Calculated properties

crystal & symmetry & method & result \\
\hline
Ca₃Be₆(B₃O₁₀)(BO₃)₂F & P6₃/m, no. 176 & r²SCAN & conduction-band effective mass parallel to the ab plane 5.0 m_e; electron mass parallel to the c-axis 2.5 m_e \\
HfPd₆Au₂ & C2/m, no. 12 & r²SCAN & (ρλ)_max (worst transport axis) 25.1 ×10⁻¹⁶ Ω m² \\